1. aluminum adatom on aluminum-precovered rhodium (211) (5.6 × 10¹⁴ preadsorbed atoms/cm²), 1.78 nm² surface supercell: rev-vdW-DF2 net Bader charge of the adsorbate 1.04 e, Δφ on adsorption -0.09 eV, top harmonic vibrational frequency of the adsorbed species 292 cm-1
2. a free-standing (001) film of 6 cation layers cut from antipolar orthorhombic (Pbca) Hf0.5Zr0.5O2, indexed on a 10.0 × 5.2 × 5.1 Å cell, Hf and Zr in alternate planes, bare, doped with 1 Ti for Hf per 53 Å² cell, dopants in the middle layers: one-shot HSE06 on r²SCAN+rVV10 orbitals and geometries (remark: not checked against measurements; the k-mesh can miss a band edge) ionisation energy (mean of both faces) 7.83 eV, electron affinity referenced to the mean vacuum level of the two surfaces 2.96 eV, computed electronic band gap (counting any surface states) 4.87 eV
3. elementary step SiBr3CH3* → SiBr3* + CH3* over Mo/Si-terminated MoSi2(110) (tetragonal phase): r²SCAN+rVV10//rev-vdW-DF2 (remark: not checked against measurements) reaction energy for separately adsorbed reactants and products 0.54 eV
4. α-quartz SiO2 (space group P3221), C on O's site next to interstitial Li, net spin 1 μB at charge 0 and 0 μB at charge -1: r²SCAN + one-dimensional multiphonon theory with HSE06 coupling (remark: such values missed their lab check badly, and real capture can be far faster) σ_n(T = 300 K) for direct multiphonon capture of an electron at a defect of charge 0 3.9e-22 cm²